| formula | system | theory | remark | H–Hf stretching force constant for the nearest Hf among the neighbors of H and of its initial site [eV/Å²] | longitudinal force constant between H and the 2nd nearest of the Hf atoms neighboring it or its starting site [eV/Å²] | stretching constant k(H–Hf) for the 3rd nearest Hf among atoms neighboring H or its starting site [eV/Å²] | H–O stretching force constant for the nearest O among the neighbors of H and of its initial site [eV/Å²] | longitudinal force constant between H and the 2nd nearest of the O atoms neighboring it or its starting site [eV/Å²] | stretching constant k(H–O) for the 3rd nearest O among atoms neighboring H or its starting site [eV/Å²] |
|---|---|---|---|---|---|---|---|---|---|
| monoclinic hafnium oxide | H at the O position (H_O), threefold-coordinated O site, charge state -1, H displaced off-site on relaxation | DFT-PBEsol | rough, as an atom is too loosely held to be harmonic | 2.6 | 1.6 | 0.9 | 1.3 | 1.3 | 1.2 |